Measurements on S2Zr (P-3m1) find a formation enthalpy of -138 kcal/mol (298 K). rSCAN gives S2Zr (Fd-3m, cubic) an E_form of -1.80 eV per atom. When unstrained PbTe (rocksalt, Fm-3m) is measured, the smallest direct gap is 0.32 eV (300 K). r2SCAN meta-GGA gives PbTe (P63/mmc) (-1% uniaxial strain along [0001]) a calculated minimum direct band gap of 0.416 eV. rSCAN predicts that BaGa2O6Sn (P4/mmm, tetragonal) has a DOS within ~0.2 eV of EF of 0.307 states/eV per atom. HSE12 gives FePt9W2 (P4/mmm, tetragonal) a volume of 15.0 Å³ per atom. As measured, O3SrTi (perovskite) has a band gap of 3.2 eV (n-type anode, band-gap light photon energy). GW (G₀W₀@HSE06) predicts that O3SrTi (Imma, orthorhombic) has a calculated bandgap of 3.59 eV. HSE06 hybrid DFT predicts that hexagonal close-packed Al (+1.6% strain applied along the [0001] axis) has a DOS within ~0.2 eV of EF of 0.366 states/eV per atom and a mean Fermi velocity ⟨vF⟩ of 16.99 10⁵ m/s. r2SCAN meta-GGA gives CGe4SnV4 (I-4m2, tetragonal) (in the unit cell of SnSi4CGe4) a mean nearest-neighbor separation of 2.345 Å and a mean distance d_avg of the 4 nearest atoms from the V site of 2.365 Å. vdW-DF predicts that Ca4Co3Ir3Pb2 (R-3m) (+3% biaxial strain in the (0001) plane, other dimensions held) has a magnetic moment per atom of 0.33 μB per atom. DFT (PBEsol) predicts that AuInNb (P63/mmc, hexagonal) (in the unit cell of NbAuAl) has a stiffness matrix element C33 of 344.8 GPa, a stiffness matrix element C44 of 92.03 GPa, a VRH Poisson's ratio of 0.337, a longitudinal sound velocity vl (polycrystalline) of 5.325 km/s, a polycrystalline transverse sound velocity of 2.639 km/s and an elastic Debye temperature θD of 347.0 K. MACE-MPA-0+D3(BJ) (machine-learned potential) gives CdLi2MgSb2 (P-4m2, tetragonal) (in the unit cell of Li2MgCdBi2) a GH of 11.86 GPa, a VRH-averaged elastic modulus E of 31.34 GPa, a stiffness matrix element C11 of 45.26 GPa, a stiffness matrix element C12 of 20.27 GPa, a stiffness matrix element C13 of 22.30 GPa and a stiffness matrix element C33 of 43.26 GPa. r2SCAN meta-GGA gives Cu2NiSnO4 (P2/m) (spins parallel) a volume of 12.1 Å³ per atom. DFT (PBEsol) predicts that GdNbO4 (C2/c) (+2% uniaxial strain along [010]) has a magnetic moment per atom of 1.17 μB per atom.